- Sr2ZrTiO6 (space group I4/m), -0.75% biaxial strain in the (100) plane: PET-MAD-S 1.6 (machine-learned potential) energy relative to the unstrained cell 1.489 meV/atom, mean in-plane stress, positive in tension -2.538 GPa
- NiCo$_{2}$Fe$_{3}$ (space group Cmmm), -1% biaxial strain parallel to (001): EAM (force field) (remark: doubtful: it relaxed to a cell whose proportions differ from the given one's by over 8%) energy relative to the unstrained cell 0.701 meV/atom, mean in-plane stress, positive in tension -0.963 GPa
- Ti$_{2}$SrBaO$_{6}$ (space group Amm2), uniaxial strain ∥ [001]: +1.5%: PET-MAD-S 1.6 (machine-learned potential) energy relative to the unstrained cell 0.924 meV/atom, uniaxial stress, positive in tension 1.414 GPa
- HfTiCN (space group P4/mmm), -1% biaxial strain parallel to (001): PET-OMat-S (machine-learned potential) energy relative to the unstrained cell 3.881 meV/atom, mean in-plane stress, positive in tension -5.705 GPa
- BeGeCTe (space group I212121), -0.8% uniaxial strain along [100]: PET-OMAD-S (machine-learned potential) energy relative to the unstrained cell 0.296 meV/atom, uniaxial stress, positive in tension -0.705 GPa
- SnSi$_{2}$CGe$_{2}$ (space group Cm), +2.4% biaxial strain in (001), no Poisson relaxation: r2SCAN meta-GGA energy relative to the unstrained cell 13.85 meV/atom, mean in-plane stress, positive in tension 4.790 GPa
- MgGeN$_{2}$ (space group P3m1), -2.25% biaxial strain in (0001), no Poisson relaxation: MS2 energy relative to the unstrained cell 15.60 meV/atom, mean in-plane stress, positive in tension -9.138 GPa
- Mo2SSe3, sheet, +1.5% uniaxial strain along a shortest lattice vector: MACE-MPA-0 (machine-learned potential) energy relative to the unstrained cell 2.326 meV/atom, uniaxial stress, positive in tension 1.557 N/m
- GeSiN2O (space group Cm), -2.4% biaxial strain in the (001) plane: AM05 energy relative to the unstrained cell 13.54 meV/atom, mean in-plane stress, positive in tension -6.961 GPa
- 33R-SiC (space group R3m), uniaxial strain ∥ [11-20]: -3%: MEAM (force field) energy relative to the unstrained cell 10.73 meV/atom, uniaxial stress, positive in tension -11.07 GPa
- B20 RuSi, -0.75% biaxial strain parallel to (001): DFT (PBEsol) energy relative to the unstrained cell 1.524 meV/atom, mean in-plane stress, positive in tension -2.386 GPa
- CaO, +2% biaxial strain parallel to (001): PBEsol+D4 energy relative to the unstrained cell 8.161 meV/atom, mean in-plane stress, positive in tension 4.649 GPa